Within r²SCAN, tetragonal AgLiBaGeSe$_4$ (I$\bar{4}$, #82) (+2% uniaxial strain along [001]) is found to have a strain energy per atom of 0.949 meV/atom and a uniaxial normal stress (compression negative) of 0.557 GPa.

orthorhombic Zn$_3$CdSe$_3$Te (Pmm2, #25) (+5.4% shear strain between [010] and [100]) was studied in Stillinger-Weber (force field), where its strain energy per atom equals 5.483 meV/atom and its tangential stress equals 1.281 GPa.

NbMoO5 (Amm2) (+2.4% biaxial strain in the (001) plane, other dimensions held) was studied in PET-OMat-S (machine-learned potential), where its strain energy per atom equals 21.76 meV/atom and its mean in-plane stress (negative in compression) equals 9.721 GPa.

monoclinic BiSb$_3$Te$_6$ (Cm, #8) (+3% biaxial strain in the (100) plane) was studied in PBE+D3(BJ), where its strain energy per atom equals 6.993 meV/atom and its mean in-plane stress (negative in compression) equals 1.129 GPa.

β-Li2TiO3 (C2/c) (+2% biaxial strain in the (100) plane) was studied in GGA-PBE, where its strain energy per atom equals 3.573 meV/atom and its mean in-plane stress (negative in compression) equals 3.287 GPa.

Within PET-OMat-S+D3(BJ) (machine-learned potential), a sheet of AuHO2 (+0.75% uniaxial strain along a shortest lattice vector) is found to have a strain energy per atom of 0.437 meV/atom and a uniaxial stress (tension positive) of 0.591 N/m.

Within GFN1-xTB (tight binding), trigonal B$_2$NP (P3m1, #156) (-1% biaxial strain in the (11-20) plane) is found to have a strain energy per atom of 3.322 meV/atom and a mean in-plane stress (negative in compression) of -6.043 GPa.

Mo4AlS8 (F-43m) (-1.5% biaxial strain in the (001) plane) was studied in GGA-PBEsol, where its strain energy per atom equals 4.677 meV/atom and its mean in-plane stress (negative in compression) equals -2.717 GPa.

Within GGA-PBE, CdZnS2 (P-4m2) (-4.5% biaxial strain in the (001) plane) is found to have a strain energy per atom of 21.11 meV/atom and a mean in-plane stress (negative in compression) of -3.287 GPa.

Within GGA-PBE, orthorhombic GaIn$_2$As$_3$ (Imm2, #44) (+2% biaxial strain in the (001) plane, other dimensions held) is found to have a strain energy per atom of 7.132 meV/atom and a mean in-plane stress (negative in compression) of 2.152 GPa.

monoclinic ZnSiO$_3$ (Cm, #8) (-1% biaxial strain in the (001) plane) was studied in rigid-ion Morse (force field), where its strain energy per atom equals 2.238 meV/atom and its mean in-plane stress (negative in compression) equals -3.586 GPa.

NaTl (Fd-3m) (+1% biaxial strain in the (110) plane) was studied in PET-MAD-S 1.6 (machine-learned potential), where its strain energy per atom equals 0.663 meV/atom and its mean in-plane stress (negative in compression) equals 0.396 GPa.

Within SevenNet-0+D3(BJ) (machine-learned potential), orthorhombic Ga$_4$P$_2$AsSb (Pmm2, #25) (+1% biaxial strain in the (100) plane) is found to have a strain energy per atom of 1.547 meV/atom and a mean in-plane stress (negative in compression) of 1.111 GPa.

trigonal ZnCdSSe (P3m1, #156) (+1.2% uniaxial strain along [0001]) was studied in Stillinger-Weber (force field), where its strain energy per atom equals 1.095 meV/atom and its uniaxial normal stress (compression negative) equals 1.257 GPa.

LaAu (Cmcm) (+0.5% biaxial strain in the (001) plane) was studied in PET-OMat-S (machine-learned potential), where its strain energy per atom equals 0.358 meV/atom and its mean in-plane stress (negative in compression) equals 0.401 GPa.

rhombohedral GaInO$_3$ (R3c, #161) (-3% biaxial strain in the (11-20) plane) was studied in PW91, where its strain energy per atom equals 17.64 meV/atom and its mean in-plane stress (negative in compression) equals -8.457 GPa.